W growth on W(110) by thermal ALD, half-cycle A: WCl₅, half-cycle B: NH₃, doses: 10 Pa for 2 s then 100 Pa for 10 s, with 5 s purges by a mean-field microkinetic model on rev-vdW-DF2 (worse than guessing on published processes) (remark: this model missed its lab check; saturation is unsure, as dense layers rebuild the surface; no growth of W, with solid W2N favoured; that may be false, as this functional puts deposition too far uphill) -> net W growth per cycle (100 °C) 0.00 atoms/nm²